Simulation summary

Compound  Case  Theory  Remark  Mo 3d5/2 core-electron binding energy (CEBE) from EF on a scale anchored to one measured line [eV]  Molybdenum 3d5/2 core-electron binding energy shift (ΔCEBE) from the same level in the substrate [eV]  Initial-state contribution to the Mo 3d5/2 core-level shift relative to the substrate peak [eV]  Mo 3d5/2 XPS shift due to final-state effects, measured from the substrate's own peak [eV]
adsorbate-free Mo (110) facet  Mo atom (in C5MoO5; bonded to 5 C, and to 2 Mo of the surface) of the adsorbed product of the step Mo(CO)6 → Mo(CO)5* + CO*, coverage 0.89 per nm²  r2SCAN ΔSCF on r2SCAN+rVV10 geometries  its lab check passed, but had no case like this; the product may have lower forms; less sure for a transition metal in a compound  227.79  -0.10  -0.30  0.20